compound	symmetry	case	functional	remark	ΔEf [eV]
Ga5AlAs5Sb	Pm	neutral F interstitial, 24-atom cell, from the pure elements	vdW-DF2	doubtful: it includes the strain energy of another functional's geometry	-2.61
Sn7Ge6Si3	Pm	neutral Ge vacancy (site 4 of 6), 32-atom cell, from the pure elements	HSE06 hybrid DFT	doubtful: it includes the strain energy of another functional's geometry	1.30
Ga5AlN6	C222	neutral N vacancy (next to 1 Al and 3 Ga), 24-atom cell, from the pure elements	PBEsol+D3	doubtful: it includes the strain energy of another functional's geometry	4.57
Zr₂FeNi₉	P4/mmm	neutral zirconium-on-nickel antisite (ZrNi) (site 4 of 4), 48-atom cell, from the pure elements	PET-OMat-S (machine-learned potential)	-	0.69
BaInGe	P3m1	neutral germanium-on-indium antisite (GeIn), 27-atom cell, from the pure elements	PET-OMat-S (machine-learned potential)	-	-0.16
ordered PtNi₃Ge₁.₅Si₂.₅	Pm	neutral silicon-site vacancy (VSi) (site 4 of 5), 32-atom cell, from the pure elements	HSE06 hybrid DFT	doubtful: it includes the strain energy of another functional's geometry	2.01
Au₂Cu₂Sn₃Bi	P3m1	neutral copper-on-gold antisite (CuAu) (next to 3 Bi, 2 Cu and 3 Sn), 32-atom cell, from the pure elements	SevenNet-0 (machine-learned potential)	-	0.36
CrRu₅Si₄	P4/mmm	neutral ruthenium-site vacancy (VRu) (site 2 of 3), 40-atom cell, from the pure elements	r2SCAN+rVV10	not the ground state; doubtful: it includes the strain energy of another functional's geometry	2.26
NbCo₂Al₃	P4/mmm	neutral niobium-on-aluminum antisite (NbAl) (8-fold site), 24-atom cell, from the pure elements	r2SCAN meta-GGA	-	1.07
Si₆CGe₅	C222	neutral germanium-site vacancy (VGe) (site 2 of 3), 24-atom cell, from the pure elements	MS-PBEl	doubtful: it includes the strain energy of another functional's geometry	3.40
Pt₆Zn₈Al	R-3	neutral carbon interstitial (Cᵢ), 30-atom cell, from the pure elements	HSE06 hybrid DFT	doubtful: it includes the strain energy of another functional's geometry	3.08
Ti₃VMn₄	P4/mmm	neutral vanadium-on-manganese antisite (8-fold site), 32-atom cell, from the pure elements	PET-OMat-S (machine-learned potential)	-	1.06
Sc2Rh3Ga	P-3m1	neutral Rh vacancy (next to 3 Ga and 5 Sc), 36-atom cell, from the pure elements	HSE06 hybrid DFT	doubtful: it includes the strain energy of another functional's geometry	2.46
ordered Hf₀.₅Zr₀.₅S₂	-	neutral sulfur-site vacancy (VS) (next to 1 Hf and 2 Zr) in a sheet, 24-atom cell, from the pure elements	DFT (PBEsol)	-	3.16
Zr₃Co₂Zn	P4/mmm	neutral nitrogen interstitial (Nᵢ), 24-atom cell, from the pure elements	SevenNet-l3i5 (machine-learned potential)	-	-2.19
In5Ga3TeSe7	P3m1	neutral Te-on-Ga antisite (site 2 of 3), 48-atom cell, from the pure elements	rVV10	-	2.09
cubic potassium trifluorocuprate(II)	-	neutral fluorine-site vacancy (VF), 40-atom cell, from the pure elements	r2SCAN+D4	-	3.28
ordered Hf₀.₅Zr₁.₅N	P-3m1	neutral hafnium-site vacancy (VHf), 36-atom cell, from the pure elements	PET-OMat-S (machine-learned potential)	-	3.17
Lu₄Zr₃O₁₂	P-1	neutral oxygen-site vacancy (VO) (site 6 of 6), 38-atom cell, from the pure elements	HSE06 hybrid DFT	-	6.57
Ge₁₅C	P1	neutral germanium-site vacancy (VGe) (site 2 of 15), 32-atom cell, Ge-rich	SOGGA11	doubtful: it includes the strain energy of another functional's geometry	2.62
In₆N₅As	P3m1	neutral nitrogen-site vacancy (VN) (site 2 of 5), 36-atom cell, from the pure elements	DFT (PBEsol)	-	1.75
CoSn₈	P31m	neutral tin-site vacancy (VSn) (next to 1 Co and 8 Sn), 27-atom cell, Co-rich	HSE06 hybrid DFT	doubtful: it includes the strain energy of another functional's geometry	0.25
Mg₂Au₄AgZn	P4/mmm	neutral silver-on-gold antisite (AgAu), 32-atom cell, from the pure elements	HSE06 hybrid DFT	doubtful: it includes the strain energy of another functional's geometry	0.40
ordered Sn₀.₂₅Si₀.₂₅Ge₀.₅	Pm	neutral germanium-on-silicon antisite (GeSi) (next to 4 Ge), 32-atom cell, from the pure elements	MACE-MPA-0 (machine-learned potential)	-	-0.12